WC gives the (11-20) surface of AuAg in P-6m2 (4.3 Å film) (remark: doubtful: it includes the strain energy of another functional's geometry) a specific surface energy of 1.31 J/m2.